Calculated properties

Calculations on Pd4SeS7 (R3) with TPSS (remark: doubtful: it includes the strain energy of another functional's geometry) yield an energy of mixing from PdSe2 and PdS2 in the Pa-3 structure of 8.713 meV/atom.